Computed values

With DFT-r2SCAN, we obtain for an intermetallic TiOsIr₂(111) slab (P4/mmm) a work function of 4.97 eV.
With DFT-r2SCAN, we obtain for the (001) surface of CuB3SeS3 (C2/m) a work function of 4.71 eV.